DFT results

Within r2SCAN meta-GGA, YCuMn$_{2}$O$_{6}$ (space group Pmn2$_{1}$, no. 31) is found to have a calculated density of 5.90 g/cc, an E$_{coh}$ of 5.35 eV/atom and a N(E$_{F}$) of 0.21 per eV per atom.